First-principles data

Compound	Space group	Theory	Result
orthorhombic CsNaGeF6	Pbcm	r²SCAN	average Bader volume of Cs 34.8 Å^3; average Bader volume of Na 8.2 Å^3; average Bader volume of Ge 5.4 Å^3; average Bader volume of F 15.8 Å^3
Mg3In2S6	R3	r2SCAN+rVV10	average Bader volume of Mg 6.3 Å^3; average Bader volume of In 18.7 Å^3; average Bader volume of S 35.3 Å^3
rhombohedral As	-	r2SCAN+rVV10	average Bader volume of As 21.9 Å^3
La3Pt8Bi	R3m	r²SCAN	average Bader volume of La 19.4 Å^3; average Bader volume of Pt 19.8 Å^3; average Bader volume of Bi 23.0 Å^3